{"formula": "a shorted capacitor of polar (Pca21) Hf0.5Zr0.5O2 (001) between RuAl(110) electrodes", "case": "8 cation planes thick, ordered alloy, CsCl-type RuAl strained to fit the film, abrupt single-domain model, polarization counted from cubic fluorite, with 1 O removed for each outermost cation at its top interface, polarized toward the top interface, at the interface that the polarization points toward", "xc": "r2SCAN+rVV10", "remark": "not checked against measurements; the film reconstructed here", "area-normalised count of contacts from film zirconium to electrode aluminum [per nm²]": 7.6, "smallest interatomic separation between film-side Zr and electrode-side Al [Å]": 2.82, "mean contact distance d(Zr_film–Al_electrode) [Å]": 3.10, "area-normalised count of contacts from film hafnium to electrode aluminum [per nm²]": 6.3, "smallest interatomic separation between film-side Hf and electrode-side Al [Å]": 2.87, "mean contact distance d(Hf_film–Al_electrode) [Å]": 3.04}